Calculated properties

| formula | space group | system | functional | remark | calculated widest band gap in the vicinity of the Fermi level [eV] | calculated occupied-unoccupied gap [eV] | experiment |
|---|---|---|---|---|---|---|---|
| SnGe7SeTe7 | P1 | - | hybrid DFT (HSE06) | - | 0.457 | 0.457 | - |
| IGZO (InGaZnO4) | R3m, No. 160 | Nb-for-In substitution (NbIn), 1 of 4 replaced | r2SCAN+rVV10 | doubtful: the moment doesn't fit the electron count, so bands are partly filled on this k-mesh | 1.837 | 0.000 | undoped InGaZnO4 (R-3m): band gap 3.5 eV (single crystal) |